DFT results

Hf2SiGeO8 [I-4m2] by LDA (remark: doubtful: it includes the strain energy of another functional's geometry) => formation energy referenced to the I41/amd phases of HfSiO$_4$ and HfGeO$_4$ 6.534 meV per atom